| Crystal | Symmetry | Functional | Calculated band-gap energy [eV] | experiment |
|---|---|---|---|---|
| SrBaH2I2 | No. 99 | r2SCAN | 3.36 | - |
| CuBaO3 | No. 221 | r2SCAN+rVV10 | 0.00 | - |
| magnesium dithiocyanate | No. 14 | r2SCAN | 3.47 | - |
| Zn3HgSe4 | No. 25 | HSE06 | 1.45 | - |
| SnSrN2 | No. 122 | r2SCAN+rVV10 | 1.57 | - |
| rock-salt thorium(IV) carbide | No. 225 | HSE06 | 0.00 | band gap 0 eV (a metal, no gap) |
| Ba2BN2Cl | R-3m | HSE06 | 3.36 | - |
| ZrCoCl7 | No. 12 | HSE06 | 3.26 | - |
| PaNaXe2Cl6 | No. 225 | r2SCAN+rVV10 | 2.56 | - |
| Ba2Se3S | Fmm2 | G0W0 with spin-orbit coupling | 2.43 | - |
| In3BiO6 | No. 146 | HSE06 | 2.93 | - |
| HfK2As2O6 | No. 166 | r2SCANh | 4.63 | - |